Simulation summary

| compound | space group | system | functional | remark | result |
|---|---|---|---|---|---|
| tetragonal Fe2B | I4/mcm | (312) surface | r2SCAN | - | E_surf 2.73 J/m² |
| Ac2IrN3 | Immm | - | r2SCAN+rVV10 | - | D_calc 11.36 g/cm^3; cohesive energy per atom 6.02 eV atom⁻¹; DOS(EF) 0.279 per eV per atom |
| Li2Mg2O3 | R-3m | - | HSE06 | - | calculated bandgap energy 6.52 eV |
| CsGd2Ru8Si4As4 | P4/mmm, no. 123 | - | r2SCAN | the magnetic order is undecided | net magnetic moment μ 0.00 μB per atom |
| Li2SrCaCuPN4 | P2_1, no. 4 | - | an estimate of Ce³⁺'s light (r2SCAN+U ΔSCF and a learned potential's force constants, scaled to measurement) | - | estimated Eem (Ce³⁺, 5d→4f) 1.20 eV |
| Be2NiAl2GeO8 | P2_1/c, no. 14 | - | r2SCAN+U | - | B0 226 GPa |
| GeSi7 | P-43m, no. 215 | - | r2SCAN | - | net magnetic moment μ 0.00 μB per atom |
| KTlYInSe4 | P2/m, no. 10 | - | r2SCAN | - | net magnetic moment μ 0.00 μB per atom |